Simulation summary

r²SCAN, with a core hole run on CuAsTe (Pnma) finished: mean Te 3d5/2 binding energy with a core hole = 572.93 eV, range of the Te 3d5/2 binding energies over the sites = 0.00 eV